First-principles data

Within r2SCAN+D4, BaCsN₃O₆ (R3, rhombohedral) (remark: doubtful) is found to have a hole effective mass mh* harmonically averaged over directions of 3.632 m0.

titanium(IV) oxide-II (applied [001]–[100] shear of +1.8%) was studied in r2SCAN meta-GGA, where its static dielectric constant κ equals 65. In the lab, unstrained TiO2 (phase not stated) shows a static permittivity of 90 (ceramic, 293 K).

GaTi₂Ge₃ (Amm2, orthorhombic) was studied in HSE06 hybrid DFT, where its lowest ω_opt(Γ) (< 0 if imaginary) equals 105.3 cm-1.

Cs2AuAs (Cmcm) (at 4 GPa) was studied in r2SCAN meta-GGA (remark: doubtful), where its static dielectric constant κ equals 11.

Na₃KN₄Cl₂ (Cm, monoclinic) was studied in DFT (PBEsol), where its average volume per atom equals 18 Å^3/atom.

Within r2SCAN+SOC, VTi₂B₂ (P4/mbm, tetragonal) is found to have an average volume per atom of 11 Å^3/atom.

Within GFN1-xTB (tight binding), ordered Al₀.₂₅Ga₀.₇₅P (P3m1, trigonal) (applied [0001]–[11̄00] shear of +1.8%) is found to have an energy relative to the unstrained structure of 0.683 meV/atom and a shear stress of 0.555 GPa.

Within r2SCAN meta-GGA, CuNiGe3O8 (Cm) (-0.75% biaxial strain in the (100) plane) is found to have a largest local magnetic moment (spin contribution) of 1.676 μB, an energy relative to the unstrained structure of 1.617 meV/atom and an average in-plane stress (tensile positive) of -3.380 GPa.

Within DFT-LDA, LuHfN (P-6m2) is found to have a heat of formation of -1.4 eV/atom.

Cu2Zn3O5 (R3m) (on the lattice of Cd2Zn3O5) was studied in r2SCAN meta-GGA, where its lowest ω_opt(Γ) (< 0 if imaginary) equals 48.39 cm-1.

GaMg₂KO₄ (I4̄2m, tetragonal) was studied in HSE06 hybrid DFT, where its computed E_gap equals 4.5 eV.

Within DFT (PBEsol), Li2HfZn3 (P4/mmm) (remark: without LO-TO splitting) is found to have a maximum zone-center phonon frequency (no LO-TO splitting) of 372 cm-1.

Within r2SCAN meta-GGA, GaCuPdIr (F4̄3m, cubic) ((001)-plane biaxial strain: +2%, cell clamped out of plane) (remark: without LO-TO splitting) is found to have a maximum zone-center phonon frequency (no LO-TO splitting) of 194 cm-1.

HgZn₂AsI₃ (Pm, monoclinic) (under biaxial strain of +0.8% in the (010) plane) was studied in HSE06 hybrid DFT, where its computed E_gap equals 1.6 eV.

Within DFT (PBEsol), Al4NP2Sb (P-4m2) is found to have a GH of 41.82 GPa, a Young's modulus E in the Hill approximation of 108.5 GPa, an elastic constant C11 of 158.5 GPa, an elastic constant C12 of 60.97 GPa, an elastic constant C13 of 67.98 GPa and an elastic constant C33 of 106.1 GPa.

Ca₂MgF₆ (P3̄1m, trigonal) (+1.5% axial strain in the [0001] direction) was studied in r2SCAN meta-GGA, where its mean transverse strain ε_trans equals -0.434 %.